Task: estimate the DFT (PBEsol) result for tetragonal Bi1 Lu1 O4 (space group I41/amd) (remark: doubtful).
Answer: hole effective mass (harmonic mean over directions) 1.181 m_0

Q: What does r2SCAN meta-GGA give for tetragonal Ag2 Ba1 Se4 Si1 (space group I-42m)?
A: The hole effective mass (harmonic mean over directions) is 0.434 m_0.